Simulation summary

[PBEsol on HSE06 geometries] monoclinic HfO2, Lu–Ta complex (Lu_Hf–Ta_Hf), charge -1, spin 1/2, about C1 symmetry, nucleus: O with 1 Ta at 2.03 Å and 2 Hf at 2.07 to 2.12 Å, 2.03 Å from the atom with the most spin: isotropic hyperfine parameter a for ¹⁷O = 3.71 MHz, A_dip(¹⁷O) (A∥ = A_iso + 2A_dip) = -2.82 MHz, ¹⁷O C_Q = -1.49 MHz, Voronoi atomic spin population ρ = 0.035 electrons
[DD-PBE0 on HSE06 geometries] α-Al2O3, N–Zn complex (N_O–Zn_Al), charge 0, spin 1, about C1 symmetry, nucleus: O with 4 Al at 1.85 to 2.03 Å, 2.7 Å from the atom with the most spin: isotropic hyperfine parameter a for ¹⁷O = -5.90 MHz, A_dip(¹⁷O) (A∥ = A_iso + 2A_dip) = -3.61 MHz, ¹⁷O C_Q = 2.22 MHz, Voronoi atomic spin population ρ = 0.037 electrons
[HSE06] monoclinic ZrO2, Mo substitutional on Zr (Mo_Zr), charge -1, spin 3/2, about C1 symmetry, nucleus: O with 2 Zr at 2.00 to 2.13 Å and 1 Mo at 2.03 Å, 2.03 Å from the atom with the most spin: isotropic hyperfine parameter a for ¹⁷O = 1.12 MHz, A_dip(¹⁷O) (A∥ = A_iso + 2A_dip) = 1.75 MHz, ¹⁷O C_Q = -1.39 MHz, η = 0.50, Voronoi atomic spin population ρ = 0.088 electrons, s-orbital spin population in the atom's PAW sphere = -0.001 electrons
[PBEsol on HSE06 geometries] MgO in Fm-3m, B on Mg's site next to a vacancy of O, charge +2, spin 1/2, about Cs symmetry, nucleus: O with 6 Mg at 2.07 to 2.15 Å, 3.69 Å from the atom with the most spin: isotropic hyperfine parameter a for ¹⁷O = -19.7 MHz, A_dip(¹⁷O) (A∥ = A_iso + 2A_dip) = -2.70 MHz, ¹⁷O C_Q = -0.56 MHz, Voronoi atomic spin population ρ = 0.020 electrons
[r2SCAN on HSE06 geometries] α-quartz SiO2 in P3221, Ge–Sn complex (Ge_Si–Sn_Si), charge -1, spin 1/2, about C1 symmetry, nucleus: O with 1 Ge at 1.71 Å and 1 Sn at 2.08 Å, 2.08 Å from the atom with the most spin (remark: a lower, rearranged state exists; in a test radical the isotropic part was over 25% off the all-electron value): isotropic hyperfine parameter a for ¹⁷O = -126 MHz, A_dip(¹⁷O) (A∥ = A_iso + 2A_dip) = -39.1 MHz